DFT results

1. an O dangling bond (backed by one Si) near the interface of SiO2 on Si(001), 3.8 Å into the amorphous SiO2 from interface 1, total charge 0, reaction: O-H → bare O + H on a nearby anion: DFT-HSE06 (remark: one path at one site in one model; not checked against measurements) reaction energy ΔE_r (E_FS − E_IS) 2.35 eV
2. zircon-type HfO4Si, B(Hf): DD-RSH-CAM (remark: this method missed its lab check) (+3/+2) triple donor level above the valence band 1.48 eV, (+3/+2) triple donor level below the conduction band 7.38 eV, (0/−1) acceptor level above the valence band 2.61 eV, (0/−1) acceptor level below the conduction band 6.25 eV
3. Hf(OH)⁻ + OH channel of dissociative attachment to Hf(OH)2 in the gas phase: r2SCAN-D4//ωB97X-D3(BJ) (remark: not checked against measurements) 0 K thermochemical threshold energy 5.17 eV
4. B-Nb2O5 in C2/c, Cr(Nb): DD-RSH-CAM (remark: less sure for a partly filled d or f shell; a charge may not be stable; this method missed its lab check) (−2/−3) triple acceptor level above the valence band 4.93 eV, (−2/−3) triple acceptor level below the conduction band 0.03 eV
5. clean Si(001)-2×1, band of the antisymmetric Si-Cl stretch of Cl bonded to Si (one mode per cell) at the reacting site after the step SiH2Cl2(g) → SiHCl2* + H* (at the two atoms of one dimer (bare Ge and bare Ge)), 2.4 nm² cell: DFT-PBEsol (remark: not checked against measurements; the product may have lower forms) surface-normal component of the infrared intensity per cell 0.3 km/mol
6. InGaZnO4 with an amorphous structure, In atom (bonded to 6 O; 3.66 Å from the defect) at interstitial H (charge -1; as H on metal; nearest metals Zn at 1.8 Å, In at 1.8 Å, In at 2.6 Å, In at 3.2 Å and Ga at 3.3 Å): DFT-r2SCAN (remark: not checked against measurements; a learned potential made the glass; usually not the lowest form at this charge; includes a lasting rearrangement of the glass; without the cell's charged background, about 0.2 eV higher per unit of positive charge; with the core hole its sign may differ) initial-state In 1s core-level binding energy shift relative to the In average in the defect-free film 0.03 eV, change in the atom's initial-state In 1s binding energy on introducing the defect -0.07 eV
7. SiHMe3 adsorbed on fluorinated monoclinic HfO2(001), with 7.6 bridging F per nm², 0.95 intact molecules per nm²: r2SCAN+rVV10 (remark: one of several forms of this termination; the surface is metastable, as it has a lower form) surface preparation energy (distortion to the adsorption geometry) 0.10 eV, distortion energy of the adsorbate, E_dist,ads 0.06 eV, interaction energy between the deformed adsorbate and the deformed surface -1.02 eV, dispersion component of the adsorption energy from the nonlocal correlation functional -0.34 eV
8. polar orthorhombic (Pca21) ZrO2 with Gd on 6.25% of the cation sites, Ce on 3.12% of the cation sites and compensating vacancies on 1.56% of the O sites, stress-free, one quasi-random Zr29Gd2CeO63 cell, uniform polarization reversal through the tetragonal structure: r2SCAN+rVV10 (remark: this method missed its lab check; real films switch at far lower fields) theoretical intrinsic coercivity from the steepest slope of the polarization-reversal path, forward 7.2 MV/cm, intrinsic E_c from the steepest slope of the path (backward) 4.9 MV/cm
9. dissociative electron attachment to gas-phase BrF5 yielding F⁻ and BrF4: B2GP-PLYP-D3(BJ)//ωB97X-D3(BJ) (remark: not checked against measurements) 0 K thermochemical threshold energy -1.06 eV
10. quartz (O2Si) in P3221, N(O)-H(i) pair, charge -1, spin 1/2, about C1 symmetry, nucleus: Si with 4 O at 1.59 to 1.62 Å, 3.85 Å from the atom with the most spin: r2SCAN on HSE06 geometries (remark: this charge is never the stable one) integrated spin magnetization in the atom's Voronoi volume 0.013 electrons
11. bare RuAl(110), surface Al atom (bonded to 6 Ru and 4 Al, and to C of the adsorbate; level with the adsorbate-free surface's top heavy atom) beside reacted Pt(MeCp)Me3 (split into C8H12Pt (on Al and Ru), CH3 (on Al and Ru) and H (on Ru)), coverage 1.00 per nm²: r2SCAN+rVV10 (remark: other products may be lower) shortest Al–Ru bond 2.52 Å, longest Al–Ru bond length 2.61 Å, minimum Al–Al bond length 2.91 Å, max. Al-Al bond distance 2.95 Å, Al(surface)-C(adsorbate) bond distance 2.24 Å
12. OZn, migration of the C interstitial, path: the lowest for long-range travel within one plane, charge +4: DFT-PBEsol (remark: not checked against measurements) E_mig 1.42 eV
13. near-interfacial V_O in an amorphous SiO2/InGaZnO4 bilayer, both layers amorphous, 2.2 Å into the amorphous InGaZnO4 from interface 2, total charge 0, reaction: the O vacancy + H2 → 2 H on its cations: DFT-r2SCAN (remark: one path at one site in one model; an end point may not be fully relaxed; the products have a lower arrangement; only H's modes are counted; not checked against measurements) zero-point energy correction to the forward activation energy, with hydrogen -0.108 eV, zero-point vibrational energy (ZPVE) correction to the forward barrier height, deuterium case -0.076 eV, ΔZPE of the reverse barrier with hydrogen -0.069 eV, ZPE(transition state) − ZPE(final state) for deuterium -0.049 eV, ZPE correction to ΔE_rxn with ordinary hydrogen (protium) -0.039 eV, ZPE(final state) − ZPE(initial state), D isotope -0.027 eV
14. CsCl-type LiPb: r2SCAN with spin–orbit coupling (remark: not checked against measurements; the lattice has imaginary phonons at 295 K in one or more functionals) spin-summed Fermi surface area 29.4 Å⁻², average Fermi velocity 12.9 ×10⁵ m/s, density of states at the Fermi level 0.339 states/(eV atom)
15. CoCp2 adsorbed on bare Si0.5Ge0.5(100), with buckled dimers (p(2×2)), 0.82 intact molecules per nm²: HSE06-D3//r2SCAN+rVV10 (remark: the same calculation in r2SCAN+rVV10 missed its lab check; partly dissociated, with a bond stretched by over 18%; one random arrangement of the alloy) binding energy to the surface (negative if bound) -1.87 eV
16. reaction Co(CO)3(NO)(g) + 2 SiH3CH3(g) → CoSi2(s) + HCN(g) + 4 CO(g) + 11/2 H2(g): optB88-vdW//rev-vdW-DF2 (remark: this method missed its lab check, putting depositions too far uphill) reaction energy (electronic) 3.44 eV, ΔG at 200 °C with each gas at 1 bar -1.76 eV, ΔG at 300 °C with each gas at 1 bar -2.67 eV, ΔG at 400 °C with each gas at 1 bar -3.59 eV
17. the reaction Al(N(CH3)2)(iPr-amd)* → Al(N(CH3)2)* + iPr-amd* on Al-terminated θ-CuAl2(001), iPr-amd: N,N'-diisopropylacetamidinate: harmonic transition-state theory on RPBE//rev-vdW-DF2 (remark: the surface itself rearranges; only an estimate, as no saddle converged) lg(k_fwd/s⁻¹) at 200 °C -5.4, lg(k_fwd/s⁻¹) at 300 °C -2.4, lg(k_fwd/s⁻¹) at 400 °C -0.3, 300 °C reverse rate constant per site at unit coverages, log10(k/s⁻¹) 0.2
18. gaseous SnHF⁻, doublet, anion of: fluorohydridotin: ωB97X-D3(BJ) Sn–H separation 1.806 Å, Sn–F separation 2.039 Å, F–Sn–H valence angle 93 degrees
19. gas-phase dissociation Mo(cod)(CO)2 → Mo(CO)2 + cod, cod: 1,5-cyclooctadiene: r2SCAN-D4//ωB97X-D3(BJ) (remark: not checked against measurements; a ground state's spin is unsure) energy required to break the bond at T = 0 K 2.96 eV
20. pair of neutral Na and Cs atoms in vacuum, lowest state found, referenced to the free atoms: scalar-relativistic Hartree-Fock (remark: not checked against measurements) interaction energy at a separation of 0.6 Å 692.8 eV, interaction energy at a separation of 0.7 Å 432.0 eV, interaction energy at a separation of 0.8 Å 269.0 eV, interaction energy at a separation of 0.9 Å 170.7 eV, interaction energy at a separation of 1 Å 112.5 eV, interaction energy at a separation of 1.1 Å 77.28 eV
21. gas-phase reaction GeH3(tBu) → GeH2 + isobutane: PBE0-D3(BJ) imaginary frequency of the transition state (absolute value) 1005 cm^-1, Ge···H separation in the TS structure for the bond undergoing scission 1.522 Å, Ge···C separation in the TS structure for the bond undergoing scission 2.438 Å, forming C-H bond length in the transition state 1.727 Å
22. gas-phase reaction Ru(cymene) + Si(NH2)4 → RuH(NHSi(NH2)3)(cymene), second reactant: a molecular model of an amino group; surface modeled: silicon nitride; cymene: p-cymene: ωB97M-V//ωB97X-D3(BJ) (ωB97X-V for some structures) (remark: not checked against measurements; another of the model's groups binds in the highest saddle, which may lie too low) enthalpy barrier at 298 K with respect to the free reactants on the singlet potential energy surface -82.8 kJ mol⁻¹
23. BuSH adsorbed on bare Cu(111), 1.14 intact molecules per nm²: rev-vdW-DF2 (remark: the same calculation in r2SCAN+rVV10 missed its lab check) binding energy to the surface (negative if bound) -0.93 eV
24. rock salt AlN with Si on 18.8% of the cation sites and compensating vacancies on 6.25% of the cation sites, stress-free, one quasi-random Al36Si9N48 cell: DFT (LDA) (remark: not checked against measurements) cell length a 3.982 Å
25. a-In–Ga–Zn–O with cation ratio In:Ga:Zn = 2:1:3, In atom (neighbours O at 2.11, 2.18, 2.23, 2.23, 2.27 and 2.27 Å; nearest metal In at 3.15 Å; 4.1 Å from the defect) at an O vacancy (charge +1; the missing O was bonded to 2 In, 1 Ga and 1 Zn; nearest metals Ga at 1.8 Å, In at 2.3 Å, In at 2.4 Å, Zn at 2.5 Å and Ga at 3.2 Å): DFT-r2SCAN (remark: not checked against measurements; a learned potential made the glass; it may ionize in a larger cell; this method's Ga and In couplings were 30 to 70% too small in two measured radicals; the isotropic part lacks core polarization; this form is never the stable one in HSE06) A_iso(¹¹⁵In) 182 MHz, smallest-magnitude principal value of the ¹¹⁵In hyperfine tensor 181 MHz, ¹¹⁵In HFCC (intermediate-magnitude principal component) 182 MHz, principal ¹¹⁵In hyperfine coupling constant of greatest magnitude 183 MHz
26. adsorbed SiH2Cl2 on Si-terminated NbSi2(10-12) carrying 5.2 pre-adsorbed I per nm², surface cell area 1.53 nm²: rev-vdW-DF2 (remark: this method missed its lab check on clean surfaces; the surface itself rearranges) ΔE_ads (negative for stable adsorption) -0.51 eV
27. F atom transfer from adsorbed SiF2N(CH3)2 to the Si-terminated (112) surface of tetragonal MoSi2, leaving SiFN(CH3)2*: harmonic transition-state theory on RPBE//rev-vdW-DF2 lg(k_fwd/s⁻¹) at 200 °C 6.2, lg(k_fwd/s⁻¹) at 300 °C 7.4, lg(k_fwd/s⁻¹) at 400 °C 8.2
28. bare Ru(0001) surface, inhibitor layer of 1-octanethiol (bound by OctSH → C8H17S* + ½ H2), 1.57 nm² supercell: rev-vdW-DF2//r2SCAN+rVV10 (remark: r2SCAN+rVV10 missed its lab check on layers' densities and losses) saturation density of molecules, until sites are exhausted or further molecules bind over 2.0 eV more weakly than the first 5.7 molecules per nm²
29. 3C-CSi in F-43m, C(Si), 3C polytype, charge 0, Td symmetry, local vibrational mode: the 2nd highest of 2, 3-fold degenerate, in a phonon gap: DFT-r2SCAN (remark: its lab check passed, but had no case like this) Δω_harm (¹²C→¹³C at defect C) -3.5 cm^-1
30. cubic In2O3, N(O)-Si(In) pair, charge +1, spin 1/2, on the In site with 6 O at a mean 2.19 Å, about C1 symmetry, nucleus: O with 4 In at 2.16 to 2.18 Å, 2.77 Å from the atom with the most spin: DFT-HSE06 (remark: this charge is never the stable one) spin-up minus spin-down p occupation in the atom's PAW sphere 0.020 electrons
31. an α-In2Se3-type monolayer of In2Se3, at -1% biaxial strain, relaxed from a polar start, fourfold metal below and sixfold above: r2SCAN+rVV10 (remark: not checked against measurements; another form is lower than the polar one) lattice constant 3.991 Å, thickness t between the top and bottom planes of atoms 6.80 Å, height of the middle anion above the metals' mean 0.405 Å, out-of-plane 2D polarization (positive upward) -12.20 pC/m, V(top vacuum) − V(bottom vacuum) -1.378 V, mean in-plane 2D stress (positive if tensile) -1.09 N/m
32. CdTe in F-43m, three-layer twin on (111), two-interface total: PBEsol on r2SCAN geometries (remark: not checked against measurements) fault energy per unit area 11.7 mJ/m²